Calculated properties

Task: estimate the HSE result for a Si dangling bond (backed by three Si, a centre of the Pb family) near the interface of nitrided SiO2 on Si(001) (1.0 Å into the Si from interface 1) (remark: one site in one model; this method missed its lab check).
Answer: isotropic HFCC (29Si) of the atom with the largest spin population, charge state 0 -126.1 MHz

Q: What does RPBE//rev-vdW-DF2 give for the reaction cyclo[CH(SiH2)CHCHCHCH]* → cyclo[CH(SiH)CHCHCHCH]* + H* on Si-terminated ZrSi2(021) (axes c < a < b) (remark: not checked against measurements)?
A: The reaction energy for separately adsorbed reactants and products is -0.30 eV.

Task: estimate the LC-ωPBE-D3(BJ)/SMD//B3LYP-D4 result for the splitting of the silicon model compound Si(OH)₃-SiH₃ at the Si-Si bond by the HF₂⁻ anion in water (plus 3 explicit H2O, etchant conc. 1 M, proceeding associatively) (remark: this method missed its lab check).
Answer: Gibbs free energy of the reactant complex relative to the separated reactants at 25 °C 14.1 kJ mol⁻¹, activation free energy from the separated reactants to the first transition state (Si–F bond formation) at 25 °C 53.9 kJ mol⁻¹, ΔG(INT) vs. separated reactants (adduct, 25 °C) 34.8 kJ mol⁻¹, G(TS2) − G(separated reactants) for Si–Si cleavage with H transfer at 25 °C 69.6 kJ mol⁻¹ and G(product complex) − G(separated reactants) at 25 °C -106.0 kJ mol⁻¹

Q: What does ωB97M-V//ωB97X-D3(BJ) give for the gas-phase protolysis Ir(EtCp)(cod) + HCOOH → Ir(HCOO)(cod) + EtCpH (EtCpH: 1-ethylcyclopentadiene, cod: 1,5-cyclooctadiene)?
A: The Eckart tunnelling correction κ for the highest-energy TS at 100 °C is 3.5, the Eckart tunnelling correction κ for the highest-energy TS at 200 °C is 2.3, the Eckart tunnelling correction κ for the highest-energy TS at 300 °C is 1.8 and the Eckart tunnelling correction κ for the highest-energy TS at 400 °C is 1.5.

Task: estimate the GGA-PBEsol result for polar orthorhombic (Pca21) Hf0.5Zr0.5O2 with Si on 6.25% of the cation sites ((001) film at -2% biaxial strain, one quasi-random Hf15Zr15Si2O64 cell, single domain, axis 1 the long one and 3 along the polarization as counted from fluorite) (remark: not checked against measurements).
Answer: piezoelectric tensor component e33 -1.41 C/m2, piezoelectric tensor component e31 -2.15 C/m2, piezoelectric tensor component e32 -2.29 C/m2, piezoelectric tensor component e15 -0.35 C/m2 and piezoelectric tensor component e24 0.96 C/m2

Task: estimate the a collision-limit estimate on r2SCAN-D4//PBE0-D3(BJ) result for the gas-phase reaction Ir(Me-amd)(chd) → Ir(chd) + Me-amd (Me-amd: N,N'-dimethylacetamidinato, chd: 1,3-cyclohexadiene) (remark: not checked against measurements).
Answer: upper-limit estimate of log10(k∞ / s⁻¹) at T = 200 °C -29.4, upper-limit estimate of log10(k∞ / s⁻¹) at T = 300 °C -20.6 and upper-limit estimate of log10(k∞ / s⁻¹) at T = 400 °C -14.5

Q: What does LAK ΔSCF on r2SCAN geometries give for an O atom (neighbours Ga at 1.84 Å (which has 5 O), In at 2.06 Å (6 O), In at 2.17 Å (6 O)) in a-In–Ga–Zn–O with cation ratio In:Ga:Zn = 4:1:1 (melt-quench model no. 2, without defects) (remark: not checked against measurements; a learned potential made the glass)?
A: The core-electron binding energy shift ΔCEBE of O 1s from the O mean in the defect-free film is -0.25 eV.

Task: estimate the PBE0-D3(BJ)/SMD//B3LYP-D4 result for the aqueous-phase oxidation of Si(GeH₃)(OH)₂-GeH₃ (a cluster representing SiGe) at the Si-Ge bond by the HO₂⁻ ion (microsolvated by 3 additional H2O, c(etchant) = 1 mol/L, oxidation in multiple steps) (remark: this method missed its lab check).
Answer: Gibbs free energy of the reactant complex relative to the separated reactants at 25 °C -22.5 kJ mol⁻¹, activation free energy from the separated reactants to the first transition state (Si–O bond formation) at 25 °C 21.9 kJ mol⁻¹, ΔG(INT) vs. separated reactants (adduct, 25 °C) -1.9 kJ mol⁻¹, ΔG(TS2) vs. separated reactants (Ge–O forming, Si–Ge and O–O breaking, H transfer, 25 °C) 3.5 kJ mol⁻¹ and G(product complex) − G(separated reactants) at 25 °C -458.8 kJ mol⁻¹